{"compound": "monoclinic Cd2 P1 Sb3 Sn2", "space_group": "C2", "method": "DFT (r2SCAN)", "remark": "doubtful: it includes the strain energy of another functional's geometry", "E_f [eV/atom]": -0.09}
{"compound": "tetragonal O4 Rb3 Rh1", "space_group": "I4/mmm", "method": "optB88-vdW", "remark": "doubtful: it includes the strain energy of another functional's geometry", "E_f [eV/atom]": -1.35}
{"compound": "LaNiNb2O7Cl", "space_group": "P4/mmm", "method": "DFT (PBEsol)", "remark": "doubtful", "E_f [eV/atom]": -2.51}
{"compound": "monoclinic Al3 Ga1 Te8 Zn2", "space_group": "C2", "method": "DFT (r2SCAN)", "E_f [eV/atom]": -0.55}
{"compound": "orthorhombic La4 P1 Te3", "space_group": "Cmmm", "method": "PET-OMat-S (machine-learned potential)", "E_f [eV/atom]": -1.63}
{"compound": "tetragonal Hf5 Ir4 Rh1", "space_group": "P4/mmm", "method": "DFT (PBEsol)", "E_f [eV/atom]": -0.87}
{"compound": "orthorhombic Co1 Fe1 Mn5 Pt1", "space_group": "Pmm2", "method": "PET-OMat-S (machine-learned potential)", "E_f [eV/atom]": -0.07}
{"compound": "orthorhombic Hf1 Ir3 Ta2 Zn6", "space_group": "Cmm2", "method": "hybrid DFT (HSE06)", "remark": "doubtful: it includes the strain energy of another functional's geometry", "E_f [eV/atom]": -0.35}